{"compound": "amorphous SiO2 with a free OH surface concentration of 1.4 × 10¹⁴ cm⁻²", "system": "one impact of a neutral 25 eV Ne atom, incident along the normal, on a line that passes 0.34 Å from O 0.6 Å below the top and 1.46 Å from Si 1.2 Å below the top, slab at 0 K, depths below the host's highest atom, negative above it", "method": "r²SCAN molecular dynamics", "remark": "the total energy wasn't well conserved; one trajectory, not a mean; a learned potential made the glass", "kinetic energy of the impinging particle at a simulation time of 0.8 fs [eV]": 24.99, "kinetic energy of the impinging particle at a simulation time of 5.1 fs [eV]": 24.64, "kinetic energy of the impinging particle at a simulation time of 9.4 fs [eV]": 20.48, "kinetic energy of the impinging particle at a simulation time of 13.6 fs [eV]": 6.64, "kinetic energy of the impinging particle at a simulation time of 16.9 fs [eV]": 2.61, "kinetic energy of the impinging particle at a simulation time of 29.6 fs [eV]": 2.73}